Calculated properties

Na4Br3Cl in Pm-3m by LDA -> computed band gap 4.3 eV
IrCuO4 in I4_1md, (1 1 0)-oriented surface, film thickness 6.6 Å by r²SCAN -> computed band gap 0.0 eV
TiAlN2 in P3m1 by HSE -> computed band gap 0.0 eV
SmSeO3Cl in Pnma, (0 1 0)-oriented surface, film thickness 7.1 Å by r²SCAN -> computed band gap 1.1 eV
δ-Y4Zr3O12 by r²SCAN -> computed band gap 4.5 eV
Mg8N4H3F in R-3m by HSE -> computed band gap 1.8 eV
CrMo3Fe16Rh4 in P-43m by GGA-PBEsol (remark: doubtful) -> computed band gap 0.0 eV
AlPtNi12Cu2 in I4/mmm by HISS -> computed band gap 0.0 eV